First-principles data

[r²SCAN+rVV10] LiNbO3-type ZnSnO3 in R3c: volume per atom = 11.2 Å^3/atom
[r²SCAN+U] NiO2Ra in Cmcm: bulk modulus B_0 = 81 GPa